First-principles data

Within r2SCAN with HSE06 band edges, interstitial P (P(i)) in tetragonal TiPbO3 (P4mm) (remark: a lower state may be missing) is found to have a highest stable charge of 5 e and a lowest stable charge of -1 e.

Al(C2H5)2I* → Al(C2H5)I* + C2H5* on Al-terminated Al3Ta(110) was studied in r2SCAN+rVV10//rev-vdW-DF2 (remark: the same calculation in rev-vdW-DF2 missed its lab check; no saddle was found on the path; the top lies below the separated reactants or products), where its energy of the proposed path's top above the adsorbed reactant equals 0.04 eV and its energy of the proposed path's top relative to the gas-phase reactant equals -1.90 eV.